DFT results

crystal; symmetry; case; method; remark; result
α-quartz SiO2; P3221; Ga on Si's site next to N on O's site, charge 0, spin 1, about C1 symmetry, nucleus: O with 1 Si at 1.59 Å and 1 Ga at 1.77 Å, 2.8 Å from the atom with the most spin; DFT-HSE06; -; "¹⁷O Fermi contact term -6.83 MHz; electron–nuclear dipolar coupling constant T for ¹⁷O (A∥ = A_iso + 2T) -4.00 MHz; nuclear quadrupole coupling constant of ¹⁷O -4.87 MHz; EFG asymmetry parameter η 0.28; spin density integrated over the atom's Voronoi cell 0.043 electrons; local s-channel spin population (PAW-sphere projection) 0.002 electrons"
monoclinic ZrO2; P2_1/c; Cl-on-O substitution, charge 0, spin 1/2, on the O site with 3 Zr at a mean 2.09 Å, about C1 symmetry, nucleus: O with 4 Zr at 2.10 to 2.30 Å, 2.1 Å from the atom with the most spin; r2SCAN on HSE06 geometries; in a test radical the isotropic part was over 25% off the all-electron value; "¹⁷O Fermi contact term -2.89 MHz; electron–nuclear dipolar coupling constant T for ¹⁷O (A∥ = A_iso + 2T) -6.30 MHz"
B1 MgO; -; P-on-O substitution, charge +1, spin 1, about D3d symmetry, nucleus: O with 6 Mg at 2.08 to 2.10 Å, 5.95 Å from the atom with the most spin, mean of 6 alike; DFT-HSE06; -; "¹⁷O Fermi contact term -0.38 MHz; electron–nuclear dipolar coupling constant T for ¹⁷O (A∥ = A_iso + 2T) -0.31 MHz; nuclear quadrupole coupling constant of ¹⁷O 0.04 MHz; spin density integrated over the atom's Voronoi cell 0.003 electrons; p contribution to the site's PAW-sphere spin magnetisation 0.003 electrons"
sapphire (Al2O3); -; H-vacancy pair (H_i–V_Al), charge -1, spin 1/2, about C1 symmetry, nucleus: O with 4 Al at 1.86 to 2.08 Å, 2.29 Å from the atom with the most spin; DD-PBE0 on HSE06 geometries; -; "¹⁷O Fermi contact term -36.9 MHz; electron–nuclear dipolar coupling constant T for ¹⁷O (A∥ = A_iso + 2T) -23.1 MHz; nuclear quadrupole coupling constant of ¹⁷O 3.36 MHz; spin density integrated over the atom's Voronoi cell 0.131 electrons"
monoclinic HfO2; -; As-on-O substitution, charge +2, spin 1/2, on the O site with 3 Hf at a mean 2.08 Å, about C1 symmetry, nucleus: O with 3 Hf at 2.03 to 2.14 Å, 2.67 Å from the atom with the most spin; DD-PBE0 on HSE06 geometries; this charge is never the stable one; "¹⁷O Fermi contact term -14.6 MHz; electron–nuclear dipolar coupling constant T for ¹⁷O (A∥ = A_iso + 2T) -6.40 MHz; nuclear quadrupole coupling constant of ¹⁷O -0.84 MHz; spin density integrated over the atom's Voronoi cell 0.041 electrons"
Si2N2O; Cmc2_1; vacancy on the O sublattice, charge +1, spin 1/2, about Cs symmetry, nucleus: O with 2 Si at 1.62 to 1.63 Å, 4.13 Å from the atom with the most spin, mean of 2 alike; DD-PBE0 on HSE06 geometries; this charge is never the stable one; "¹⁷O Fermi contact term -1.50 MHz; electron–nuclear dipolar coupling constant T for ¹⁷O (A∥ = A_iso + 2T) -0.50 MHz; nuclear quadrupole coupling constant of ¹⁷O -5.51 MHz; spin density integrated over the atom's Voronoi cell 0.003 electrons"
ordered Hf0.5Zr0.5O2; Pc; Si-on-Hf substitution, polar orthorhombic phase, Hf and Zr in alternate (001) planes, charge -1, spin 1/2, about C1 symmetry, nucleus: O with 2 Zr at 2.06 to 2.14 Å and 1 Hf at 2.09 Å, 2.8 Å from the atom with the most spin; PBEsol on HSE06 geometries; -; "¹⁷O Fermi contact term -22.0 MHz; electron–nuclear dipolar coupling constant T for ¹⁷O (A∥ = A_iso + 2T) -3.18 MHz; nuclear quadrupole coupling constant of ¹⁷O 1.21 MHz; spin density integrated over the atom's Voronoi cell 0.040 electrons"
rutile TiO2; -; vacancy on the Ti sublattice, charge -3, spin 1/2, about C1 symmetry, nucleus: O with 3 Ti at 1.93 to 2.01 Å, 2.66 Å from the atom with the most spin; r2SCAN on HSE06 geometries; "this charge is never the stable one; in a test radical the isotropic part was over 25% off the all-electron value"; "¹⁷O Fermi contact term -6.03 MHz; electron–nuclear dipolar coupling constant T for ¹⁷O (A∥ = A_iso + 2T) -4.63 MHz"
bixbyite In2O3; Ia-3; vacancy of O, charge +1, spin 1/2, about C1 symmetry, nucleus: O with 4 In at 2.15 to 2.28 Å, 2.15 Å from the atom with the most spin; r2SCAN on HSE06 geometries; "probably depends on the cell's size; in a test radical the isotropic part was over 25% off the all-electron value"; "¹⁷O Fermi contact term -63.3 MHz; electron–nuclear dipolar coupling constant T for ¹⁷O (A∥ = A_iso + 2T) -5.01 MHz"
HfSiO4; I41/amd; vacancy of O next to a vacancy of Si, charge -1, spin 1/2, about C1 symmetry, nucleus: O with 2 Hf at 2.05 to 2.13 Å and 1 O at 2.22 Å, with the most spin; DFT-HSE06; this charge is never the stable one; "¹⁷O Fermi contact term -62.5 MHz; electron–nuclear dipolar coupling constant T for ¹⁷O (A∥ = A_iso + 2T) -130 MHz; nuclear quadrupole coupling constant of ¹⁷O -14.8 MHz; EFG asymmetry parameter η 0.26; spin density integrated over the atom's Voronoi cell 0.869 electrons; local s-channel spin population (PAW-sphere projection) 0.014 electrons"
β-Ga2O3; C2/m; C-on-O substitution, charge +1, spin 1/2, on the O site with 3 Ga at a mean 1.87 Å, about Cs symmetry, nucleus: O with 4 Ga at 1.91 to 2.07 Å, 2.73 Å from the atom with the most spin, mean of 2 alike; DD-PBE0 on HSE06 geometries; this charge is never the stable one; "¹⁷O Fermi contact term -8.75 MHz; electron–nuclear dipolar coupling constant T for ¹⁷O (A∥ = A_iso + 2T) -4.79 MHz; nuclear quadrupole coupling constant of ¹⁷O -1.78 MHz; spin density integrated over the atom's Voronoi cell 0.027 electrons"
β-Si3N4; -; O-on-N substitution, charge -2, spin 1/2, on the N site with 3 Si at a mean 1.74 Å, about C1 symmetry, nucleus: O with 2 Si at 1.65 to 1.68 Å, part of the defect, 1.65 Å from the atom with the most spin; DFT-HSE06; this charge is never the stable one; "¹⁷O Fermi contact term -6.45 MHz; electron–nuclear dipolar coupling constant T for ¹⁷O (A∥ = A_iso + 2T) -7.94 MHz; nuclear quadrupole coupling constant of ¹⁷O -2.83 MHz; EFG asymmetry parameter η 0.58; spin density integrated over the atom's Voronoi cell 0.051 electrons; local s-channel spin population (PAW-sphere projection) 0.001 electrons"
wurtzite ZnO; -; vacancy-Mg pair (V_Zn–Mg_Zn), charge +1, spin 3/2, about Cs symmetry, nucleus: O with 2 Zn at 1.91 Å and 1 Mg at 1.92 Å, 3.44 Å from the atom with the most spin; PBEsol on HSE06 geometries; -; "¹⁷O Fermi contact term -3.85 MHz; electron–nuclear dipolar coupling constant T for ¹⁷O (A∥ = A_iso + 2T) -6.86 MHz; nuclear quadrupole coupling constant of ¹⁷O 2.62 MHz; spin density integrated over the atom's Voronoi cell 0.178 electrons"
InGaZnO4; P2/m; N-Al pair (N_O–Al_Ga), Ga and Zn ordered in rows, charge +2, spin 1/2, on the O site with 2 Ga and 2 Zn at a mean 1.99 Å, about Cs symmetry, nucleus: O with 2 Ga at 1.87 to 2.17 Å and 2 Zn at 1.97 to 2.00 Å, 3.29 Å from the atom with the most spin, mean of 2 alike; PBEsol on HSE06 geometries; -; "¹⁷O Fermi contact term -2.49 MHz; electron–nuclear dipolar coupling constant T for ¹⁷O (A∥ = A_iso + 2T) -2.87 MHz; nuclear quadrupole coupling constant of ¹⁷O -2.40 MHz; spin density integrated over the atom's Voronoi cell 0.017 electrons"
hexagonal La2O3; -; O-H pair (O_i–H_i), charge 0, spin 1/2, about Cs symmetry, nucleus: O with 4 La at 2.35 to 2.50 Å, 2.7 Å from the atom with the most spin; r2SCAN on HSE06 geometries; "this charge is never the stable one; in a test radical the isotropic part was over 25% off the all-electron value"; "¹⁷O Fermi contact term -3.42 MHz; electron–nuclear dipolar coupling constant T for ¹⁷O (A∥ = A_iso + 2T) -3.40 MHz"
rutile SnO2; P4_2/mnm; Mg-on-Sn substitution, charge +1, spin 3/2, about Cs symmetry, nucleus: O with 2 Sn at 2.16 to 2.18 Å and 1 Mg at 2.22 Å, with the most spin, mean of 3 alike; DFT-HSE06; "a lower, rearranged state exists; the ground state is unsure"; "¹⁷O Fermi contact term -17.1 MHz; electron–nuclear dipolar coupling constant T for ¹⁷O (A∥ = A_iso + 2T) -44.3 MHz; nuclear quadrupole coupling constant of ¹⁷O -14.1 MHz; EFG asymmetry parameter η 0.27; spin density integrated over the atom's Voronoi cell 0.923 electrons; local s-channel spin population (PAW-sphere projection) 0.013 electrons"